- NbGaBr6 [R-3, no. 148]: PBEsol volume per atom 29.4 Å^3/atom
- Zn2Cd3S3Te2 [C2, no. 5]: Stillinger-Weber (force field) compression modulus 62 GPa